compound; system; functional; remark; result
gaseous AgBr; -; ωB97M-V//PBE0-D3(BJ); -; ground-state spin multiplicity 1
gaseous SF4Br⁻; anion of: bromotetrafluorosulfur; ωB97M-V//ωB97X-D3(BJ); -; spin multiplicity of the ground state 1
gaseous Ru(CNMe)⁻; anion of: (methyl isocyanide)ruthenium; ωB97M-V//ωB97X-D3(BJ); -; spin multiplicity of the ground state 2
gaseous RhOF; name: fluorooxorhodium; ωB97M-V//ωB97X-D3(BJ); -; spin multiplicity of the ground state 3
gaseous WCl4⁻; anion of: tungsten tetrachloride; ωB97M-V//ωB97X-D3(BJ); -; spin multiplicity of the ground state 4
gaseous Lu(OH); name: hydroxolutetium; ωB97M-V//ωB97X-D3(BJ); -; spin multiplicity of the ground state 1
gaseous VO(OH)⁻; anion of: hydroxooxovanadium; ωB97M-V//ωB97X-D3(BJ); -; spin multiplicity of the ground state 4
gaseous Co(allyl)(CO)⁺; cation of: (allyl)(carbonyl)cobalt; ωB97M-V//ωB97X-D3(BJ); spin-contaminated; spin multiplicity of the ground state 2
gaseous BH(NH3); name: amminehydridoboron; ωB97M-V//ωB97X-D3(BJ); a ground state's spin is unsure; spin multiplicity of the ground state 1
gaseous MoCl3(NMe2)2; -; ωB97M-V//PBE0-D3(BJ); -; ground-state spin multiplicity 2
gaseous HfCp2Cl⁻; anion of: chlorobis(cyclopentadienyl)hafnium; ωB97M-V//ωB97X-D3(BJ); -; spin multiplicity of the ground state 1
gaseous NiCl⁻; anion of: nickel monochloride; ωB97M-V//ωB97X-D3(BJ); a ground state's spin is unsure; spin multiplicity of the ground state 3
gaseous CrOF2⁻; anion of: difluorooxochromium; ωB97M-V//ωB97X-D3(BJ); -; spin multiplicity of the ground state 4
gaseous OsOCl⁻; anion of: chlorooxoosmium; ωB97M-V//ωB97X-D3(BJ); spin-contaminated; spin multiplicity of the ground state 1
gaseous WO2; name: tungsten dioxide; ωB97M-V//ωB97X-D3(BJ); spin-contaminated; spin multiplicity of the ground state 1
gaseous Sn(guan)2; guan: N,N'-diisopropyl-2-dimethylamidoguanidinato; ωB97M-V//PBE0-D3(BJ); -; ground-state spin multiplicity 1